Computed values

strontium uranium oxide (SrU2O6) (P3112, No. 151) | r²SCAN (remark: the magnetic order is undecided) | largest local moment 0.92 μ_B | μ0M 0.19 T | energy by which FM order is favored over the best competing order 1 meV per magnetic atom
potassium titanium vanadium oxide (KTi2VO6) (P-1, No. 2) | r²SCAN+rVV10 | largest local moment 1.42 μ_B | μ0M 0.00 T | energy by which FM order is favored over the best competing order -6 meV per magnetic atom
manganese bromide (MnBr3) (R-3c, No. 167) | r²SCAN+U | largest local moment 4.20 μ_B | μ0M 0.43 T | absolute value of the spin polarization at EF 100 % | energy by which FM order is favored over the best competing order 36 meV per magnetic atom
K6Mn7O18Sb3 (P-1, No. 2) | r²SCAN+U | largest local moment 4.23 μ_B | μ0M 0.00 T | energy by which FM order is favored over the best competing order -26.3 meV per magnetic atom
L21 InMnPd2 | r²SCAN (remark: the magnetic order is undecided) | largest local moment 4.22 μ_B | μ0M 0.80 T | absolute value of the spin polarization at EF 18 % | energy by which FM order is favored over the best competing order 2 meV per magnetic atom [experiment: ordered moment = 4.3 μB (cubic, for Mn, 4.2 K)]
manganese iron nitride (Mn3FeN) (P4/mmm, No. 123) | r²SCAN | largest local moment 3.94 μ_B | μ0M 0.06 T | absolute value of the spin polarization at EF 38 % | energy by which FM order is favored over the best competing order -86 meV per magnetic atom
cobalt technetium oxide (CoTcO3) (R3, No. 146) | r²SCAN (remark: the magnetic order is undecided) | largest local moment 2.53 μ_B | μ0M 0.00 T
sodium nickel oxide (Na4Ni5O10) (C2/m, No. 12) | r²SCAN+U (remark: the magnetic order is undecided) | largest local moment 1.66 μ_B | μ0M 0.00 T | energy by which FM order is favored over the best competing order -1 meV per magnetic atom
calcium manganese osmium oxide (Ca2MnOsO6) (P21/c, No. 14) | r²SCAN+U | largest local moment 3.36 μ_B | μ0M 0.00 T | energy by which FM order is favored over the best competing order -95 meV per magnetic atom
Br6MnPo (C2, No. 5) | r²SCAN+U+rVV10 (remark: the magnetic order is undecided) | largest local moment 4.55 μ_B | μ0M 0.00 T | energy by which FM order is favored over the best competing order 0.0 meV per magnetic atom
cesium titanium vanadium bromide (Cs2TiVBr6) (P-3m1, No. 164) | r²SCAN+U+rVV10 | largest local moment 2.56 μ_B | μ0M 0.00 T | energy by which FM order is favored over the best competing order -1 meV per magnetic atom
Cr-Ru compound CrRu3 (P63/mmc, No. 194) | r²SCAN | largest local moment 2.39 μ_B | μ0M 0.17 T | absolute value of the spin polarization at EF 3 % | energy by which FM order is favored over the best competing order 16 meV per magnetic atom